- PtNiCu2Al6 (space group P3m1), In substituting for Al (site 6 of 6), 1 in 24: OFR2 density of states within about 0.4 eV of the Fermi level 0.199 states/eV per atom